We ran PET-MAD-S 1.6+D3(BJ) (machine-learned potential) on SrMgF4 (space group I41/a, no. 88) (remark: without LO-TO splitting) and found that its highest zone-center phonon is 519 cm-1.